We ran ωB97M-V//ωB97X-D3(BJ) on the gas-phase dissociation ZnMe(dmp) → Zn(dmp) + CH3 (dmp: 3-dimethylaminopropyl) (remark: not checked against measurements) and found that its dissociation energy at 0 K is 3.22 eV.

We ran RPBE//rev-vdW-DF2 on Ru(acac)(CO) adsorbed on Al-terminated RuAl(100) (acac: acetylacetonate) (remark: the same calculation in rev-vdW-DF2 missed its lab check) and found that its formation energy relative to Ru(s), CH4(g), H2O(g) and H2(g) is 6.62 eV.

When the reaction of HfCl4 with SiH4 to form Hf(SiH3)Cl3 and HCl in the gas phase is calculated with ωB97M-V//ωB97X-D3(BJ) (remark: not checked against measurements), the activation enthalpy ΔH‡ at 298 K for the singlet pathway from isolated reactants is 203.3 kJ mol⁻¹.

We ran hybrid DFT (HSE06) on HfO2:Fe (Pca2₁, 12.5% cation-site substitution, 3.12% of O sites vacant for charge balance) (fully relaxed, single Hf28Fe4O62 SQS) and found that its εr^S (static, mean) is 22.4, its static dielectric constant along the long a axis at fixed strain is 19.2, its static relative permittivity εr along the b axis at constant strain is 22.8 and its εcc(0) at fixed strain, c being the polar axis is 25.3.

We ran r2SCAN with HSE06 band edges on ruthenium at an interstitial site in B-Ta2O5 in #15 (remark: a lower state may be missing; a further charge may be stable) and found that its lowest stable charge state is 0.00 e.

When a Hf atom (in C5H5Hf; bonded to 5 C, and to 3 O of the surface) of the adsorbed product of the step O-H* + (O)2Hf(C5H5)(NMe2)* → (O)3Hf(C5H5)* + HNMe2 (earlier: HfCp(NMe2)3 binds at O-H and loses NMe2 as HNMe2, then the grafted group loses NMe2 as HNMe2 to another O-H) on OH-terminated m-HfO2(-111) (terminal OH: 2.3 nm⁻², bridging OH: 2.3 nm⁻²) (areal coverage of 0.76 per square nanometer) is calculated with r2SCAN ΔSCF on r2SCAN+rVV10 geometries (remark: not checked against measurements; the product may have lower forms; less sure for a transition metal in a compound), the Hf 4f7/2 core-electron binding energy shift (ΔCEBE) from Hf attached to 3 N and 5 C in gaseous (C5H5)Hf[N(CH3)2]3 is 0.80 eV, the initial-state part of the Hf 4f7/2 shift (relative to Hf bonded to 3 N and 5 C in gaseous HfCp(NMe2)3) is 1.44 eV and the final-state (screening) part of the Hf 4f7/2 shift (relative to Hf bonded to 3 N and 5 C in gaseous HfCp(NMe2)3) is -0.64 eV.

When GaN in P63mc (wurtzite structure, in tension along [2-1-13], other stresses relaxed) is calculated with DFT (r2SCAN), the E_strain at tensile strain ε = 1% is 0.9 meV/atom, the E_strain at tensile strain ε = 2.5% is 6.0 meV/atom, the E_strain at tensile strain ε = 5% is 23.9 meV/atom, the E_strain at tensile strain ε = 7.5% is 52.4 meV/atom, the E_strain at tensile strain ε = 10% is 90.4 meV/atom and the E_strain at tensile strain ε = 12.5% is 136.5 meV/atom.

We ran r2SCAN+rVV10 on a RuAl(001)/BaTiO3(001)/RuAl(001) capacitor (P4mm film, Ru-terminated electrodes) under short-circuit boundary conditions (ferroelectric thickness 17 cation layers, BaO terminal planes, CsCl-structure RuAl contacts strained to match the film, ideally abrupt interfaces, one domain) (remark: this method missed its lab check; the electrode is strained by up to 5.9%; carriers spilled into the film in r2SCAN+rVV10, so barriers and fields reflect a pinned band edge, not the interface; includes any change in the interface's bonding) and found that its electron barrier with polarization pointing away from the electrode minus that with it pointing toward the electrode is 0.21 eV, its change in electron Schottky barrier height on polarization reversal, scaled to a thick film (P away from minus toward the electrode) is 0.23 eV and its effective electrode screening length (λ_eff) is 0.030 angstrom.

We ran harmonic transition-state theory on RPBE//rev-vdW-DF2 on the reaction SiCl3OC(CH3)(CHC(CH3)(O))* → acac* + SiCl3* on Ni/Si-terminated NiSi(111) (acac: acetylacetonate) (remark: only an estimate, as no saddle converged) and found that its log₁₀(k_−1/s⁻¹), reverse step, per site with θ = 1 for each reacting adsorbate, T = 300 °C is -6.9 and its log10 of the probability of reaction per surface impingement from the gas at 300 °C is -15.8.

We ran rev-vdW-DF2 on Ag on Pt's site in free-standing monolayer 1T-PtS2 (remark: such values missed their lab check) and found that its trap level Et − Ev (+/0) is 0.12 eV, its trap depth Ec − Et (+/0) is 1.64 eV, its (+1/0) transition level referenced to vacuum is -6.44 eV, its trap level Et − Ev (0/-) is 1.32 eV, its trap depth Ec − Et (0/-) is 0.44 eV and its (0/-1) transition level referenced to vacuum is -5.24 eV.

When bis(diethylamino)silane adsorbed on a full inhibitor layer of (dimethylamino)trimethylsilane (bound by SiMe3(NMe2) → SiC5H14N* + ½ H2; 1.9 per nm²), less one molecule per cell, on bare Ru(0001) surface (in-plane cell area 1.57 nm², pressure of the gas 10 Pa) is calculated with transition-state theory on optB88-vdW//r2SCAN+rVV10 (remark: not checked against measurements; the inhibitors move aside, over an unknown barrier; with estimated vibrations), the log10 of the fractional coverage of physisorbed or chemisorbed intact molecules in equilibrium with the gas at 250 °C, not counting reactions is 0.0.

We ran RPBE//r2SCAN+rVV10 on the etch step (*Si)3Si(CH3) + H2O(g) + H2O(g) → (*Si)3Si(OH) + CH4(g) + H2O(g) (H2O replacing CH3, with a second H2O as the proton's relay) on Si(111), with one CH3 on each top Si atom (1.15 nm² cell) (remark: not checked against measurements) and found that its total adsorption energy of the two co-adsorbed reactants (negative for exothermic adsorption) is -0.09 eV, its ΔE (separated reactants → separated products) is -1.05 eV, its reaction energy before product desorption (relative to isolated reactants) is -1.00 eV and its energy required to desorb both gaseous products is -0.04 eV.